Computed values

[r2SCAN] Sr₂CuO₃ in #71: rms displacement along one axis at 0 K (Sr) = 0.038 Å, rms displacement along one axis at 0 K (Cu) = 0.039 Å, rms displacement along one axis at 0 K (O) = 0.058 Å
[r2SCAN] NaBS2 in R-3c: rms displacement along one axis at 0 K (Na) = 0.085 Å, rms displacement along one axis at 0 K (B) = 0.066 Å, rms displacement along one axis at 0 K (S) = 0.064 Å
[r2SCAN] ZrMn₆Sn₆ in #191: rms displacement along one axis at 0 K (Zr) = 0.041 Å, rms displacement along one axis at 0 K (Mn) = 0.046 Å, rms displacement along one axis at 0 K (Sn) = 0.038 Å
[r2SCAN] La2CuAlS5 in Cmc21: rms displacement along one axis at 0 K (La) = 0.036 Å, rms displacement along one axis at 0 K (Cu) = 0.054 Å, rms displacement along one axis at 0 K (Al) = 0.052 Å, rms displacement along one axis at 0 K (S) = 0.051 Å
[r2SCAN] Ca₂YAgS₄ in #10: rms displacement along one axis at 0 K (Ag) = 0.068 Å, rms displacement along one axis at 0 K (Ca) = 0.052 Å, rms displacement along one axis at 0 K (Y) = 0.041 Å, rms displacement along one axis at 0 K (S) = 0.053 Å
[r2SCAN] ZrCuGeAs in #129: rms displacement along one axis at 0 K (Zr) = 0.034 Å, rms displacement along one axis at 0 K (Cu) = 0.047 Å, rms displacement along one axis at 0 K (Ge) = 0.038 Å, rms displacement along one axis at 0 K (As) = 0.038 Å
[r2SCAN] Zr₅Ga₃ in #193: rms displacement along one axis at 0 K (Zr) = 0.039 Å, rms displacement along one axis at 0 K (Ga) = 0.042 Å
[r2SCAN+U] K₂MnV₂O₇ in #113: rms displacement along one axis at 0 K (K) = 0.067 Å, rms displacement along one axis at 0 K (Mn) = 0.050 Å, rms displacement along one axis at 0 K (V) = 0.044 Å, rms displacement along one axis at 0 K (O) = 0.071 Å
[r2SCAN+rVV10] InSiS₃ in #162: rms displacement along one axis at 0 K (In) = 0.042 Å, rms displacement along one axis at 0 K (Si) = 0.048 Å, rms displacement along one axis at 0 K (S) = 0.052 Å
[r2SCAN] K₂Ca₃Si₃O₁₀ in #15: rms displacement along one axis at 0 K (K) = 0.055 Å, rms displacement along one axis at 0 K (Ca) = 0.049 Å, rms displacement along one axis at 0 K (Si) = 0.041 Å, rms displacement along one axis at 0 K (O) = 0.061 Å
[r2SCAN+U] NiSi(BO3)2 in R-3: rms displacement along one axis at 0 K (Ni) = 0.038 Å, rms displacement along one axis at 0 K (Si) = 0.038 Å, rms displacement along one axis at 0 K (B) = 0.048 Å, rms displacement along one axis at 0 K (O) = 0.048 Å
[r2SCAN] Sr2BN2I in P21/m: rms displacement along one axis at 0 K (Sr) = 0.045 Å, rms displacement along one axis at 0 K (B) = 0.062 Å, rms displacement along one axis at 0 K (N) = 0.065 Å, rms displacement along one axis at 0 K (I) = 0.047 Å
[r2SCAN+U] perovskite PrCrO₃: rms displacement along one axis at 0 K (Pr) = 0.032 Å, rms displacement along one axis at 0 K (Cr) = 0.034 Å, rms displacement along one axis at 0 K (O) = 0.054 Å
[r2SCAN] Y3BiO7 in Cmcm: rms displacement along one axis at 0 K (Y) = 0.037 Å, rms displacement along one axis at 0 K (Bi) = 0.025 Å, rms displacement along one axis at 0 K (O) = 0.058 Å